Calculated properties

Within PBE+D3(BJ), a freestanding sheet of ordered W0.5Mo0.5O2 (Cm) (2-layer slab) is found to have an EA of 5.4 eV.

A freestanding sheet of tetragonal SnO (3-layer slab) was studied in DFT-LDA, where its EA equals 4.1 eV. In the lab, SnO (P4/nmm) shows an electron affinity of 3.8 eV (printed film about 4 nm thick, UPS).

Within r²SCAN, a freestanding sheet of ordered W0.5Mo0.5Te2 (Cm) (2-layer slab) (remark: doubtful) is found to have an EA of 3.8 eV.

Within HSE06@PBE, a freestanding sheet of ordered InSe0.5S0.5 (P3m1) (2-layer slab) is found to have an EA of 4.3 eV.

Within GGA-PBE, the (110) surface of KNaLi2Te2 (Pmma) (9.3 Å film) is found to have an EA of 2.3 eV.

A (010)-oriented surface of ordered ScTa0.5Nb0.5O4 (Cmmm) (10.4 Å thick layer) was studied in HSE, where its EA equals 4.7 eV.

Within HSE06@PBE, a thin film exposing the (110) face of ZnSe (approximately 12 Å thick, with S on the outermost Se sites) is found to have an EA of 3.7 eV.

A (100)-oriented surface of rutile TiO2 (4.6 Å thick layer) was studied in DFT-LDA, where its EA equals 5.1 eV. Experiment gives TiO2 (rutile, P42/mnm) an electron affinity of 4 eV.

A (100)-oriented surface of β-NaFeO2-type ZnGeN2 (11.0 Å thick layer) was studied in optB88-vdW, where its EA equals 4.8 eV.

A freestanding sheet of AsSbI6 (R3) (1-layer) was studied in r2SCAN+rVV10, where its EA equals 3.9 eV.

Within GGA-PBEsol, a (11-20)-oriented surface of Sn2GeSeTe2 (P3m1) (8.5 Å thick layer) is found to have an EA of 4.1 eV.

A sheet of BiSc2SbSe2Te4 was studied in HSE (remark: doubtful), where its EA equals 4.4 eV.

Within optB88-vdW, the (001) surface of Ta3N5 (Cmcm) (15.4 Å film) is found to have an EA of 3.7 eV.

Within GGA-PBEsol, a (010)-oriented surface of ordered Ge0.5Si0.5O2 (P21/c) (10.9 Å thick layer) is found to have an EA of 5.7 eV.

The neutral V_{O} defect (next to 4 Cr) in a sheet of Cr3AlO4Cl4 (simulation box of 24 atoms) was studied in HSE (remark: doubtful), where its EA equals 4.7 eV.

Within HSE06@PBE, a freestanding sheet of ordered SbSBr0.5I0.5 is found to have an EA of 3.6 eV.

Within GGA-PBE, a (100)-oriented surface of Na3AsSe4 (P-421c) (7.4 Å thick layer) is found to have an EA of 4.2 eV.

Within HSE06@PBE, a sheet of Bi2Te2Se (R3m) (1 layer) (remark: doubtful) is found to have an EA of 4.5 eV.

A (001)-oriented surface of θ-Al2O3 (C2/m) (21.7 Å thick layer) was studied in GGA-PBEsol, where its EA equals 3.7 eV. In the lab, Al2O3 (amorphous) shows an electron affinity of 3 eV.

A (100)-oriented surface of Ga6P3Sb2As (C2) (12.3 Å thick layer) was studied in r²SCAN, where its EA equals 4.0 eV.

Within HSE, a (001)-oriented surface of rutile-type ZrO2 (9.7 Å thick layer) is found to have an EA of 1.7 eV. Experimentally, ZrO2 (phase not stated) has an electron affinity of 2.5 eV.

A freestanding sheet of ordered InTe0.5Se0.25S0.25 (Pm) (2-layer slab) was studied in HSE06@PBE (remark: doubtful), where its EA equals 4.1 eV.

Within HSE06@PBE, a freestanding sheet of ordered InSe0.75S0.25 (Pmn21) (1-layer) (remark: doubtful) is found to have an EA of 4.2 eV.

Within HSE06@PBE, the (100) surface of GaAl2Sb3 (Imm2) (8.7 Å film) is found to have an EA of 3.8 eV.

Within GGA-PBE, a freestanding sheet of Ge4H (Br substitution at the outermost H sites) is found to have an EA of 5.2 eV.

A (11-20)-oriented surface of CsLaNF (R3m) (7.7 Å thick layer) was studied in PBE+D3(BJ), where its EA equals 1.2 eV.

A (001)-oriented surface of rock-salt PbSe (Fm-3m) (15.4 Å thick layer) was studied in r²SCAN, where its EA equals 3.6 eV. In the lab, PbSe (Fm-3m) shows an electron affinity of 4.2 eV.

Within PBE+D3(BJ), a (100)-oriented surface of Cd2ZnS3 (I-4m2) (8.1 Å thick layer) is found to have an EA of 4.2 eV.

Within r2SCAN+D3(BJ), the (11-20) surface of wurtzite MgSe (P63mc) (4.2 Å film) is found to have an EA of 2.9 eV.

A freestanding sheet of TlF-II (2-layer slab) was studied in HSE06@PBE, where its EA equals 2.3 eV.

Within PW91, the (0001) surface of alpha-quartz SiO2 (P3221) (5.5 Å film) is found to have an EA of 4.8 eV. When SiO2 (phase not stated) is measured, the electron affinity is 0.9 eV.

A (11-20)-oriented surface of TaSiC2 (R3m) (6.4 Å thick layer) was studied in GGA-PBEsol, where its EA equals 4.2 eV.